[optB88-vdW//rev-vdW-DF2] step CH3CH2I* → C2H5* + I* on DMBD-precovered Ru(0001) (1.3 DMBD/nm²), 1.59 nm² cell, dmbd: 2,3-dimethylbutadiene (remark: the same calculation in rev-vdW-DF2 missed its lab check on clean surfaces' barriers; further bonds break past the saddle): activation energy from the adsorbed reactant = 0.16 eV, reverse barrier height, E_b,rev, from products at infinite separation on the surface = 1.54 eV
[rev-vdW-DF2] reaction Al(CH3CH(CH2)CH3)3* → Al(CH3CH(CH2)CH3)2* + CH3CH(CH2)CH3* on Al-terminated RuAl(100) precovered with 1.2 chd per nm², 1.61 nm² cell, chd: 1,3-cyclohexadiene (remark: this method missed its lab check on clean surfaces' barriers; the path may rise further; only an estimate, as no saddle converged): activation energy from the adsorbed reactant = 0.10 eV
[HSE06 on r²SCAN geometries] amorphous In-Zn oxide (In:Zn = 2:1), O atom (bonded to 2 In and 2 Zn at 1.98 to 2.26 Å), defect-free, quenched sample 6 (remark: such values missed their lab check; a learned potential made the glass): ¹⁷O quadrupole coupling C_Q (eQV_zz/h) = -3.58 MHz
[r²SCAN with HSE06 band edges] antiferroelectric lead zirconate, Re incorporated on the Pb sublattice, at the 4h position surrounded by 8 O atoms at 2.73 Å on average, optimal growth conditions for incorporation there, with Re and Pb chemical potentials of 0 and -0.02 eV referenced to the pure elements (remark: an unsure finite-size correction; not checked against measurements): ΔE_f(q = +5) with the Fermi energy at the VBM = -6.43 eV
[r²SCAN] amorphous Ga-Zn oxide (Ga:Zn = 1:1), O atom (bonded to 2 Ga and 1 Zn; 3.42 Å from the defect) at an O vacancy (charge +2; the missing O was bonded to 2 Ga and 1 Zn; nearest metals Ga at 2.7 Å, Ga at 3.2 Å, Ga at 3.3 Å, Zn at 3.4 Å and Ga at 3.5 Å) (remark: such values missed their lab check; a learned potential made the glass; includes a lasting rearrangement of the glass): ¹⁷O quadrupole coupling C_Q (eQV_zz/h) = 4.04 MHz, asymmetry η_Q of the quadrupole coupling tensor = 0.62
[HSE06 on r²SCAN+rVV10 geometries] a free-standing (101) film of 4 cation layers cut from polar orthorhombic (Pca21) Hf0.5Zr0.5O2, polar axis c, Hf and Zr in alternate planes, with 3 H2O taken up on each face and 1 × (H⁺ taken off on the positive face and H⁺ added on the negative face) per 37 Å² cell (remark: not checked against measurements; the bare film is only metastable): reaction energy ΔE_rxn for H2O uptake (per cell, bare-film reference, negative if downhill) = -7.959 eV
[GGA-PBEsol] non-polar orthorhombic (Pbcn) HfO2 with Y on 6.25% of the cation sites and Mo on 3.12% of the cation sites, stress-free, one quasi-random Hf29Y2MoO64 cell (remark: not checked against measurements): energy relative to the polar orthorhombic Pca2_1 phase = 60.2 meV per formula unit
[TASK on r²SCAN+rVV10 geometries] ferroelectric Pca2_1 Hf0.5Zr0.5O2(001) film sandwiched between O-terminated RuO2(100) electrodes under short-circuit conditions, 8 cation planes thick, ordered alloy, rutile RuO2 strained to fit the film, abrupt single-domain model, polarization counted from cubic fluorite, with 1/2 O removed and 1/2 F added for each outermost cation at its top interface (remark: not checked against measurements; an electrode reconstructed; sensitive to spin; such voltages were far off in lab checks, mostly with the wrong sign): built-in potential V_bi (n-type Schottky barrier at the top electrode minus that at the bottom, at D = 0) = -0.20 V
[HSE] ferroelectric LiTaO3 (R3c), interstitial Pd, with the pure elements as reservoirs (remark: a lower state may be missing; the guest may have taken a host atom's site; a hybrid suits this metal reservoir poorly; not checked against measurements): formation energy (E_F = E_g/2) = 2.21 eV, thermodynamically stable charge state at E_F = E_VBM + E_g/2 = 2 e, ΔE_f(q = +4) with the Fermi energy at the VBM = -7.82 eV, ΔE_f(q = +3) with the Fermi energy at the VBM = -5.54 eV, ΔE_f(q = +2) with the Fermi energy at the VBM = -3.22 eV, ΔE_f(q = +1) with the Fermi energy at the VBM = 0.13 eV
[r²SCAN+rVV10//rev-vdW-DF2] N2O* → NO* + N* on Mo(110) precovered with 8.9 Cl/nm², supercell area of 1.12 nm² (remark: the same calculation in rev-vdW-DF2 missed its lab check on clean surfaces' barriers; the layer rearranges into a higher form than its reference, and a lower one may exist): reverse barrier height, E_b,rev, from products at infinite separation on the surface = 2.23 eV, transition-state energy referenced to the vapor-phase reactant = -0.68 eV
[HSE] V_N–H complex near the HfO2/GaN(0001) interface, in the GaN, 1.5 Å away from interface 1 with HfO2, gallium face (0001) (remark: one site in one model): total spin magnetisation in charge state +1 = 1 μB, shortest bond distance from the H atom, to a neighbouring Ga, charge state +1 = 1.640 Å, intrinsic atomic orbital charge, H atom, q = +1 = -0.16 e, Hirshfeld spin population of the most spin-polarized atom, Ga, charge state +1 = 0.42 μB
[r²SCAN] SiC (polytype 4H, P63mc) with 7.6×10²⁰ cm⁻³ of O impurities at 1.56% occupancy of the Si sublattice, q = 0 dopants repeated periodically, hexagonal site bonded to 4 C, r2SCAN lattice constants of the undoped host, Cₛ site symmetry, spin-orbit omitted (remark: not checked against measurements; another form is close in energy, and other methods may prefer it): calculated mean energy of the in-gap dopant band (majority spin, VBM = 0) = 0.40 eV, calculated E_bottom(in-gap impurity band, majority spin) − E_V = 0.34 eV, calculated upper limit of the majority-spin band of impurity gap states above the valence-band maximum (VBM) = 0.51 eV, proportion of majority-spin in-gap impurity band states occupied by electrons = 100 %, O character of the majority-spin in-gap impurity band = 22 %, fraction of the majority-spin in-gap impurity band localized on the nearest neighbors of O = 41 %
[RPBE//rev-vdW-DF2] Ta(CH3)3Cl2 on Al-terminated Al3Ta(110) with 17.9 Ta atoms per nm² preadsorbed, supercell area of 1.4 nm² (remark: the same calculation in rev-vdW-DF2 missed its lab check on clean surfaces; it may split as it lands; it binds differently on the clean surface): E_ads − E_ads(clean surface), positive if weaker = -3.68 eV
[r²SCAN] osmium monosilicide (Pm-3m), free-standing (110) slab, 1.46 nm thick,, 7-atomic-layer-thick film: geometry-optimised interlayer separation (layers 1 and 2 from the top) = 2.066 Å, geometry-optimised interlayer separation (layers 2 and 3 from the top) = 2.073 Å, geometry-optimised interlayer separation (layers 3 and 4 from the top) = 2.076 Å
[r²SCAN] amorphous indium zinc oxide with an atomic In:Zn ratio of 5:1, In atom (bonded to 5 O; 3.80 Å from the defect) at interstitial H (charge -1; as H on metal; nearest metals In at 1.9 Å, In at 2.0 Å, In at 2.9 Å, Zn at 3.1 Å and Zn at 3.4 Å) (remark: not checked against measurements; a learned potential made the glass; usually not the lowest form at this charge; without the cell's charged background, about 0.2 eV higher per unit of positive charge; with the core hole its sign may differ): initial-state ΔBE(In 1s) vs. the In mean in the defect-free film = 0.11 eV, initial-state In 1s core-level shift (CLS) from the same atom's binding energy in the pristine structure = 0.11 eV
[RPBE] H interstitial at the Al3Sc(111)/wurtzite AlN(000-1) CSL interface with N-terminated AlN, area per solute 1.16 nm², supercell with 4:13 surface cells, rotation angle 13.9°, in-plane strains in AlN of 3.2% and 3.2% (remark: not checked against measurements; an idealized interface, with no sites tried inside the AlN): interstitial segregation energy from bulk Al3Sc at the lowest-energy segregation site (negative if exothermic) = -0.95 eV